First-principles data

DFT-PBEsol run on Fe2 Sc2 Zn1 (Immm, orthorhombic) finished: density of states within about 0.2 eV of the Fermi energy = 0.832 states/eV per atom, electron spin polarization in an energy window around EF = -14.92 %, largest local spin magnetic moment μ_spin = 0.832 μB